reaction SiCH3* → CH3* + Si* on Si-terminated tetragonal MoSi2(112) by harmonic transition-state theory on optB88-vdW//rev-vdW-DF2 (remark: the same calculation in rev-vdW-DF2 missed its lab check on barriers) -> log10 of the reverse rate constant in s⁻¹ at 300 °C, per site at unit coverages 0.0
reaction Mo((CH3)3CN)N* → MoN* + (CH3)3CN* on Mo/N-terminated β-Mo2N(001) by harmonic transition-state theory on rev-vdW-DF2 (remark: this method missed its lab check on barriers) -> log10 of the reverse rate constant in s⁻¹ at 300 °C, per site at unit coverages 8.1
dissociation of adsorbed CO2 into adsorbed CO and O on O-precovered Ru(0001) (5.9 O atoms per nm²), 1.02 nm² cell by harmonic transition-state theory on RPBE//rev-vdW-DF2 (remark: the barrier may be too high, as the path starts above the reactants' lowest state) -> log10 of the reverse rate constant in s⁻¹ at 300 °C, per site at unit coverages -1.0, log10(reaction probability per collision from the gas) at 300 °C, site blocking by the layer ignored -14.8
Mo–ligand bond cleavage in Mo(CH3C(CH2)(CH3)N)((CH3)3CN)* yielding Mo((CH3)3CN)* + CH3C(CH2)(CH3)N* on Mo(110) by harmonic transition-state theory on RPBE//rev-vdW-DF2 (remark: a bond is so stretched that an adsorbate may be little more than its pieces; a ligand is bound by another atom than usual; the saddle has no imaginary mode on a rigid slab; the barrier may be too low, as DFT didn't follow the whole path) -> log10 of the reverse rate constant in s⁻¹ at 300 °C, per site at unit coverages 5.0
reaction Rh(acac)(cod)* → Rh(cyclo[CH2CH2CHCHCH2CHCHCH])(acac)* + H* on Rh(111), acac: acetylacetonate, cod: 1,5-cyclooctadiene by harmonic transition-state theory on RPBE//rev-vdW-DF2 -> log10 of the reverse rate constant in s⁻¹ at 300 °C, per site at unit coverages 5.4, log₁₀ of the surface reaction probability per collision from the gas phase at 300 °C -19.7
the reaction SiH3SiH2SiH2* → SiH3SiH2* + SiH2* on Si/Ti-terminated C54-TiSi2(131) (axes a < b < c) by harmonic transition-state theory on r2SCAN+rVV10//rev-vdW-DF2 (remark: the same calculation in rev-vdW-DF2 missed its lab check on barriers; an adsorbate has partly split; the barrier may be too low, as DFT didn't follow the whole path) -> log10 of the reverse rate constant in s⁻¹ at 300 °C, per site at unit coverages -2.4